DFT results

## Si(100)-(2×1), with one F on each dimer atom, one impact of a neutral 25 eV Xe atom, incident along the normal, on a line that passes 1.31 Å from Si 2.5 Å below the top and 0.63 Å from Si 3.9 Å below the top, slab at 0 K, at the moment of the greatest force on the projectile
DFT-r2SCAN results
remark: not checked against measurements; one trajectory, not a mean
potential energy relative to the slab at rest and the projectile at infinity: 10.46 eV